PBEsol run on O6TiW2 in P-6m2 (remark: doubtful: it includes the strain energy of another functional's geometry) finished: ΔH_f = -2.23 eV atom⁻¹